Simulation summary

formula	symmetry	case	functional	result
HfCu3S4	I-42m	on the lattice of TiCu3S4	HSE06	computed band gap 0.00 eV
NiAl2	Fm-3m	-	HSE06	volume 14.9 Å³ per atom
Nb2W	I4/mmm	-	TM	density of states within about 0.2 eV of the Fermi level 0.985 states/eV per atom; mean Fermi velocity 5.264 10⁵ m/s
Ca2AuCuP2	P-6m2	-1% biaxial strain in the (10-10) plane	r²SCAN	volume 19.4 Å³ per atom